First-principles data

Measurements on CdO (Fm-3m) find an optical gap of 2.3 eV (direct). At the HSE06+D3(BJ) level, rock-salt CdO shows a calculated band-gap energy of 1.0 eV. At the HSE06 level, B5P2AsBi2 (space group C2, monoclinic) (at a pressure of 10 GPa) shows a calculated band-gap energy of 1.5 eV. At the HSE12s+SOC level, TaW2C2 (space group Immm, orthorhombic) shows a calculated band-gap energy of 0.0 eV. At the optB86b-vdW level, W3Nb (space group Cmcm) shows a calculated band-gap energy of 0.0 eV.